Computed values

With MACE-MPA-0 (machine-learned potential), we obtain for intermetallic TiTaNbAl₉ [No. 42] a formation energy from the elements of -0.40 eV per atom.

With HSE06, we obtain for intermetallic Mo₂Ru₃ [No. 139] (remark: doubtful: it includes the strain energy of another functional's geometry) a formation energy from the elements of 0.21 eV per atom.

With SevenNet-l3i5 (machine-learned potential), we obtain for KRb₃BrCl₃F₄ [No. 38] a formation energy from the elements of -1.86 eV per atom.

With r²SCAN+D3(BJ), we obtain for ordered MgGe₀.₅Si₀.₅ [No. 38] (remark: doubtful: it includes the strain energy of another functional's geometry) a formation energy from the elements of -0.06 eV per atom.

Calculations on Mo2Zn [P-3m1] with r2SCAN yield a formation energy from the elements of 0.06 eV per atom.

With r2SCAN, we obtain for Ga₂Al₂PSb₂As [No. 5] a formation energy from the elements of -0.39 eV per atom.

Calculations on cadmium mercury zinc sulfide (CdHgZn₃S₅) [No. 160] with PBEsol yield a formation energy from the elements of -0.63 eV per atom.

Calculations on TaPt₂S₃Te₂Se [No. 8] with r²SCAN+D3(BJ) yield a formation energy from the elements of -0.57 eV per atom.

Calculations on Sn₄ZnPbS₂Te₄ [No. 8] with r2SCAN yield a formation energy from the elements of -0.38 eV per atom.

With r²SCAN+D3(BJ), we obtain for Ga₂TeSe₂ [No. 8] a formation energy from the elements of -0.48 eV per atom.

With r2SCAN, we obtain for sodium beryllium arsenide (NaBeAs) [No. 187] a formation energy from the elements of -0.51 eV per atom.

Calculations on intermetallic Sr₄ZnAu [No. 123] with r²SCAN+rVV10 yield a formation energy from the elements of -0.23 eV per atom.

Calculations on intermetallic Mn₃Pb [No. 194] with r2SCAN yield a formation energy from the elements of 0.14 eV per atom.

With vdW-DF2, we obtain for Ba2AuCu [Fm-3m] (remark: doubtful: it includes the strain energy of another functional's geometry) a formation energy from the elements of -0.60 eV per atom.

Calculations on Cd₂Si₂PSb₃ [No. 5] with vdW-DF-cx (remark: doubtful: it includes the strain energy of another functional's geometry) yield a formation energy from the elements of 0.06 eV per atom.

Calculations on intermetallic CaAgGa₃ [No. 119] with PBEsol yield a formation energy from the elements of -0.40 eV per atom.